| compound | space group | theory | average interband dielectric loss factor ε″ over the 800–2500 nm band |
|---|---|---|---|
| RhIr2Al8 | Immm | r²SCAN | 29 |
| Pt₂Te₄Cl | R3̄m, No. 166 | r2SCAN+rVV10 | 20 |
| intermetallic SrIr | P6₃/mmc, No. 194 | r2SCAN+rVV10 | 16 |
| intermetallic Sr₃Ga₄Sn₄ | Immm, No. 71 | r²SCAN | 22 |
| ordered ScPt₂Ga₀.₅Al₀.₅ | Amm2, No. 38 | r²SCAN | 23 |
| intermetallic La₂RhAgIn | P2₁/m, No. 11 | r²SCAN | 38 |
| intermetallic HfZr₂Rh₅ | Pbam, No. 55 | r²SCAN | 39 |
| barium tin antimonide (BaSnSb) | P4/nmm, No. 129 | r2SCAN+rVV10 | 5.3 |
| intermetallic NbMoCo | Fddd, No. 70 | r²SCAN | 64 |
| intermetallic VAl₂ | I4₁/amd, No. 141 | r²SCAN | 46 |
| Ti2WGa2 | P4/mbm | r²SCAN | 26 |
| intermetallic HfAu | P4/nmm, No. 129 | r²SCAN | 14 |
| magnesium aluminum germanide (MgAl₃Ge₃) | R3̄, No. 148 | r²SCAN | 12 |
| intermetallic Ca₂Pt₅Ag₅ | Pmmm, No. 47 | r²SCAN | 25 |
| intermetallic Sr₃Bi₄ | Cmcm, No. 63 | r2SCAN+rVV10 | 17 |
| Mn6RuIr | P4/m | r²SCAN | 40 |
| Ag7Au5 | C2/m | r²SCAN | 25 |
| magnesium iridium phosphide (Mg₂Ir₂P) | P4/mbm, No. 127 | r²SCAN | 22 |
| La2Rh2Sn | Immm | r²SCAN | 28 |
| VFeZn2 | I4/mmm | r²SCAN | 36 |
| intermetallic MgZrIn | Amm2, No. 38 | r²SCAN | 31 |
| LaPt3Ge | Cmcm | r²SCAN | 36 |
| Y₄SiSe₃ | Cmmm, No. 65 | r²SCAN | 5.6 |
| Hf3ZrSi2 | Fmm2 | r²SCAN | 28 |
| Ta4WIr5 | P4/mmm | r²SCAN | 13 |
| Sc₂HfNiIr₂Al₃ | Amm2, No. 38 | r²SCAN | 35 |
| intermetallic HfTaMn | I4mm, No. 107 | r²SCAN | 25 |
| RhPdP | P4/nmm | r²SCAN | 27 |
| Ba3Zn2Ge4 | C2/m | r²SCAN | 14 |
| intermetallic Ni₇Au₂ | P3̄1m, No. 162 | r²SCAN | 38 |
| intermetallic ScZr₂Ga₉ | P4/mmm, No. 123 | r²SCAN | 35 |
| ThCoSn | P-62m | r²SCAN | 28 |